DFT results

Task: estimate the r2SCAN meta-GGA result for CeIrSi (P2<sub>1</sub>3) (remark: the magnetic order is undecided).
Answer: net magnetic moment 0.0 μB/atom

Q: What does r2SCAN meta-GGA give for W<sub>2</sub>CuAl<sub>2</sub> (I4/mmm)?
A: The net magnetic moment is 0.0 μB/atom.